First-principles data

- Co$_{5}$Ge$_{3}$ in P6$_{3}$/mcm: PET-OMat-S (machine-learned potential) (remark: without LO-TO splitting) highest-frequency Γ mode without LO–TO splitting 344 cm⁻¹
- Y$_{5}$Si$_{3}$ in P6$_{3}$/mcm, Cd$_{\mathrm{Si}}$ defect, 1 out of 18: DFT (PBEsol) substitution energy 1.83 eV